[HSE] α-quartz SiO₂ (space group P3₂21), pair made of B replacing Si and an interstitial Na atom (B_Si–Naᵢ), charge -1, spin 1/2, about C1 symmetry, nucleus: Na with 6 O at 2.14 to 2.49 Å, part of the defect, 3.02 Å from the atom with the most spin (remark: this charge is never the stable one; the isotropic part lacks core polarization): isotropic ²³Na hyperfine coupling a = 5.81 MHz, axial ²³Na hyperfine coupling b (A∥ = a + 2b) = 0.54 MHz
[PBEsol on HSE06 geometries] ZnO, pair made of Ag replacing Zn and Na replacing Zn (Ag_Zn–Na_Zn), charge 0, spin 1, about Cs symmetry, nucleus: Na with 4 O at 2.17 to 2.24 Å, part of the defect, 3.2 Å from the atom with the most spin (remark: the isotropic part lacks core polarization): isotropic ²³Na hyperfine coupling a = -1.33 MHz, axial ²³Na hyperfine coupling b (A∥ = a + 2b) = 0.45 MHz
[DD-PBE0 on HSE06 geometries] MgO, pair made of Na replacing Mg and Ti replacing Mg (Na_Mg–Ti_Mg), charge 0, spin 1/2, about Cs symmetry, nucleus: Na with 6 O at 2.19 to 2.24 Å, part of the defect, 2.97 Å from the atom with the most spin (remark: the isotropic part lacks core polarization): isotropic ²³Na hyperfine coupling a = -0.14 MHz, axial ²³Na hyperfine coupling b (A∥ = a + 2b) = 0.81 MHz